Calculated properties

RPA@r2SCAN run on YRhH₆ (R3̄m, No. 166) finished: formation energy = -0.37 eV per atom
SOGGA run on Pb₂Lu₂O₅ (P4/mmm, No. 123), on the lattice of Ba2Lu2O5 finished: elastic constant C44 = 21.76 GPa
DFT-r2SCAN run on Co₄Pt₅Cu (P4/mmm, No. 123), +1% biaxial strain in the (001) plane finished: volume = 13.5 Å³ per atom
DFT-PBEsol run on ZrTiO₄ (R3̄m, No. 166) finished: formation energy = -3.17 eV per atom; vs observed: ZrTiO4 (Pbcn): formation enthalpy = -2024.1 kJ/mol (298 K)
SevenNet-0 (machine-learned potential) run on Sn2Ge4SeTe5 (C2/m) (remark: without LO-TO splitting) finished: highest zone-center phonon = 153 cm⁻¹
DFT-PBEsol run on OsNi12Ga3 (P4/mmm) finished: volume = 11.0 Å³ per atom
r2SCAN+D3(BJ) run on RuBi₄Br₂ (I4/m, No. 87), +1% biaxial strain in the (110) plane finished: lattice constant c = 6.851 Å, mean distance to the nearest neighbour = 2.867 Å, shortest distance from Ru to its first shell of neighbours = 2.768 Å, longest distance from Ru to its first shell of neighbours = 2.920 Å
DD-RSH-CAM run on Y₂ZnSnO₆ (C2/m, No. 12) finished: calculated band gap = 5.46 eV